Calculations on erbium incorporated on the indium sublattice in cubic ordered In0.25Al0.75As [P-43m, cubic] (alloy with ordered site occupancies) with DFT (r2SCAN) yield a Bader charge of the Er atom in charge state 0 of 1.72 e.